Task: estimate the HSE result for Mo$_{2}$C (molybdenum carbide) (P$\bar{3}$1m, No. 162).
Answer: theoretical band gap 0.00 eV
Measurements on MoC0.5 (alloy, β, hexagonal, P63/mmc) find a band gap of 0 eV (a metal, no gap).

Task: estimate the HSEsol result for intermetallic ScAgCd$_{2}$ (Fm$\bar{3}$m, No. 225) ((111) in-plane biaxial strain of +1.6%, no out-of-plane cell relaxation).
Answer: theoretical band gap 0.00 eV

Q: What does GGA-PBEsol give for AlGaPSb (Pmc2$_{1}$, No. 26)?
A: The theoretical band gap is 0.23 eV.

Task: estimate the HSE result for WAs2 (C2/m) (+3% uniaxial strain along [010]).
Answer: theoretical band gap 0.00 eV